Calculated properties

formula & case & method & remark & shortest bond from adsorbate N to surface Ti [Å] \\
\hline
Zr(NEtMe)4 adsorbed on bare C54-TiSi2(001) & coverage 0.64 × 10¹⁴ cm⁻², molecular state & rev-vdW-DF2 & the thin slab distorts; the surface is metastable, as it has a lower form & 2.11 \\